rock-salt zirconium nitride [Fm-3m]; DFT-PBE; near-Fermi-level density of states (DOS, window half-width ≈ 0.4 eV): 0.328 states/eV per atom
L12 Ni₃Pt [Pm-3m]; DFT (LDA); near-Fermi-level density of states (DOS, window half-width ≈ 0.4 eV): 1.553 states/eV per atom; spin polarization near the Fermi level: -48.05 %; largest local magnetic moment (spin contribution): 0.642 Bohr magnetons
cubic Laves phase V₂Zr, Co substituting for vanadium (Co_V), 1 in 16; DFT-r2SCAN; near-Fermi-level density of states (DOS, window half-width ≈ 0.4 eV): 1.448 states/eV per atom
As₂BeGe [Cm]; DFT-PBE; near-Fermi-level density of states (DOS, window half-width ≈ 0.4 eV): 0.076 states/eV per atom